Simulation summary

a-InGaZnO4 terminated by OH at an areal density of 6.9 nm⁻², band of the Al-O stretch of OH bonded to Al, Ga and In (mixed with the Ga-O stretch of O bonded to Al, Ga and In; 2 modes per cell) at the reacting site after the step O-H* + O-AlMe2* → (O)2AlMe* + CH4 (earlier: AlMe3 monomer binds at O-H and loses Me as CH4), lateral cell size 1.2 nm²
functional: r²SCAN+rVV10
remark: one small patch, and a learned potential made the glass; noisy force constants; the product may have lower forms
bond-parallel Cartesian force constant k_∥ between the two bonded atoms: 9.7 eV/Å²
assigned motion's contribution to the vibrational band: 38 %